DFT results

Compound  Symmetry  System  Method  Remark  Result
ordered TaAs<sub>0.4</sub>P<sub>0.6</sub>  #187  silicon incorporated on the arsenic sublattice, 1 out of 6  HSE06  doubtful  density of states within about 0.4 eV of the Fermi level 0.189 states/eV per atom
Y7LuAsP3Te4  C2  middle pair  PBEsol  -  density of states within about 0.4 eV of the Fermi level 0.345 states/eV per atom; interaction energy of the pair (negative for attraction) -0.009 eV
Nb14ZnSn  P4/mmm  neutral Nb vacancy (site 3 of 5), 32-atom cell  r2SCAN  -  density of states within about 0.4 eV of the Fermi level 0.899 states/eV per atom
CuFePt<sub>6</sub>  #225  neutral antisite iron on the copper sublattice, supercell of 32 atoms  r2SCAN  not the ground state  density of states within about 0.4 eV of the Fermi level 0.764 states/eV per atom; spin polarisation near the Fermi level -10.48 %; largest spin moment on one atom 3.595 μB
Al<sub>2</sub>CoHf  #123  neutral cobalt self-interstitial, supercell of 32 atoms  r2SCAN  -  density of states within about 0.4 eV of the Fermi level 0.459 states/eV per atom; spin polarisation near the Fermi level -11.98 %; largest spin moment on one atom 1.173 μB
Ag<sub>2</sub>Cu<sub>7</sub>  #162  neutral silver vacancy, supercell of 27 atoms  r2SCAN  -  density of states within about 0.4 eV of the Fermi level 0.280 states/eV per atom
HfS<sub>2</sub>Sn  #166  neutral hafnium vacancy, supercell of 36 atoms  AM05  -  density of states within about 0.4 eV of the Fermi level 0.334 states/eV per atom
Si<sub>2</sub>Ti  #153  gallium incorporated on the titanium sublattice, 1 out of 9  r2SCAN+SOC  -  density of states within about 0.4 eV of the Fermi level 0.364 states/eV per atom
CuAl2-type NiTa<sub>2</sub>  #140  germanium incorporated on the nickel sublattice, doped with 12.5% germanium  PBEsol  -  density of states within about 0.4 eV of the Fermi level 0.871 states/eV per atom
GeTeU  #139  niobium incorporated on the uranium sublattice, doped with 25% niobium  mBEEF  -  density of states within about 0.4 eV of the Fermi level 0.869 states/eV per atom; spin polarisation near the Fermi level 65.34 %; net spin moment of the cell 6.818 μB; largest spin moment on one atom 2.317 μB
Ca<sub>3</sub>InRh<sub>8</sub>  #160  palladium incorporated on the rhodium sublattice (site 2 of 4), 1 out of 32  BEEF-vdW  -  density of states within about 0.4 eV of the Fermi level 1.001 states/eV per atom
AsLa<sub>2</sub>Se  #141  tin incorporated on the arsenic sublattice, 1 out of 8  LDA  -  density of states within about 0.4 eV of the Fermi level 0.353 states/eV per atom